Simulation summary

| crystal | space group | theory | result |
|---|---|---|---|
| Tl2Zn3RuF12 | R-3m | DFT (r2SCAN) | magnetic moment on the ruthenium atom 1.19 μ_B |
| CrF4 | P21/c | r2SCAN+U+rVV10 | magnetic moment on the chromium atom 1.60 μ_B |
| Rb2MgUTe4 | P2/m | r2SCAN+rVV10 | magnetic moment on the uranium atom 2.22 μ_B |
| Fe2B | Fddd | DFT (r2SCAN) | magnetic moment on the boron atom -0.16 μ_B |
| PbCmV2O8 | I-4m2 | DFT (r2SCAN) | magnetic moment on the lead atom -0.14 μ_B; local magnetic moment on Cm 6.33 μ_B |
| Co6Ge2P | P-62m | DFT (r2SCAN) | magnetic moment on the germanium atom -0.04 μ_B |
| Rh6PtSn | C2/m | DFT (r2SCAN) | magnetic moment on the platinum atom 0.11 μ_B |
| Tl3PaBr7 | Cm | r2SCAN+rVV10 | magnetic moment on the protactinium atom 0.96 μ_B |
| Fe3NiPt12 | P4/mmm | DFT (r2SCAN) | magnetic moment on the nickel atom 0.90 μ_B |
| FeRuIrGa | F-43m | DFT (r2SCAN) | magnetic moment on the iron atom 3.31 μ_B; magnetic moment on the ruthenium atom 0.57 μ_B; magnetic moment on the iridium atom 0.39 μ_B |
| KLi6PtO6 | R-3m | DFT (r2SCAN) | magnetic moment on the platinum atom 0.35 μ_B; magnetic moment on the oxygen atom 0.08 μ_B |
| Mn4CrSe8 | R-3m | DFT (r2SCAN) | magnetic moment on the chromium atom 3.23 μ_B |
| Tl4Y3NpSe8 | R-3m | r2SCAN+rVV10 | magnetic moment on the neptunium atom 3.69 μ_B |
| Ba2CaMg2 | P21/m | DFT (r2SCAN) | magnetic moment on the calcium atom 0.04 μ_B |
| PaNpO4 | P4/mmm | DFT (r2SCAN) | magnetic moment on the protactinium atom 0.26 μ_B; magnetic moment on the neptunium atom 3.23 μ_B |
| Co2Ir | Immm | DFT (r2SCAN) | magnetic moment on the cobalt atom 2.10 μ_B; magnetic moment on the iridium atom 0.87 μ_B |
| K3NaU2S6 | C2/m | r2SCAN+rVV10 | magnetic moment on the uranium atom 1.94 μ_B |
| FeTiO4 | I-4m2 | r2SCAN+U | magnetic moment on the titanium atom 0.04 μ_B |
| TiFe2Ir | P4/mmm | DFT (r2SCAN) | magnetic moment on the titanium atom -0.57 μ_B; magnetic moment on the iron atom 2.78 μ_B; magnetic moment on the iridium atom 0.30 μ_B |
| NiCr11S16 | P-1 | DFT (r2SCAN) | magnetic moment on the nickel atom -1.16 μ_B |
| VCr3Ni12 | P4/mmm | DFT (r2SCAN) | magnetic moment on the vanadium atom 0.24 μ_B |
| Ba12V4O19 | C2/m | r2SCAN+U | magnetic moment on the vanadium atom 0.90 μ_B |
| Zr2Co2Pt | P4/mbm | DFT (r2SCAN) | magnetic moment on the zirconium atom -0.16 μ_B; magnetic moment on the cobalt atom 1.10 μ_B |
| FeRuRhGe | F-43m | DFT (r2SCAN) | magnetic moment on the iron atom 3.32 μ_B; magnetic moment on the ruthenium atom 0.78 μ_B; magnetic moment on the rhodium atom 0.55 μ_B |